CaMg3As2N6 (P1) was studied in r²SCAN, where its heat of formation equals -0.7 eV/atom.
BeZnSe2 (P3m1) (uniaxially strained by -3% along [0001]) was studied in PBEsol, where its calculated band gap equals 2.4 eV.
Ti2FeIr2PdAl2 (P-4m2) was studied in optB88-vdW, where its N(E) within ~0.2 eV of E_F equals 0.494 states/eV per atom, its degree of spin polarisation around E_F equals 37.96 % and its maximum local spin moment equals 0.805 μB.
MnSi2 (P6422) was studied in HSE06, where its N(E) within ~0.2 eV of E_F equals 0.127 states/eV per atom, its degree of spin polarisation around E_F equals 97.70 % and its maximum local spin moment equals 1.375 μB.
ScAlTa2O8 (P2/m) was studied in revPBE0, where its calculated band gap equals 4.7 eV.
Within r2SCAN+rVV10, CaLaPt2As2 (P-3m1) is found to have a heat of formation of -1.3 eV/atom.
Within MS0, Pb3FeNb2O9 (P-3m1) is found to have a N(E) within ~0.4 eV of E_F of 0.126 states/eV per atom, a degree of spin polarisation around E_F of -80.42 % and a maximum local spin moment of 3.771 μB.
SrLaPt2P2 (P-3m1) was studied in PBEsol, where its C33 equals 131.3 GPa, its C44 equals 40.71 GPa, its ν_H equals 0.310, its isotropic aggregate V_P equals 4.319 km/s, its shear sound speed (polycrystalline) equals 2.266 km/s and its Debye temperature from elastic constants equals 273.5 K.
K2ZnGeCl6 (R3) (+1.5% biaxial strain in the (10-10) plane) was studied in LDA, where its calculated lowest direct band-gap energy E_dir equals 3.582 eV.
Ti2Nb2CN3 (P4mm) was studied in PET-OMAD-S (machine-learned potential), where its heat of formation equals -1.4 eV/atom.
Within CHGNet 0.3.0 (machine-learned potential), W2NiAl3 (R-3m) (uniaxially strained by -1.5% along [0001]) (remark: without LO-TO splitting) is found to have a highest phonon wavenumber at q = 0 (without LO–TO splitting) of 487 cm-1.
BaAgZn2 (R3m) was studied in PET-OMAD-S (machine-learned potential), where its V/N equals 25 Å^3/atom.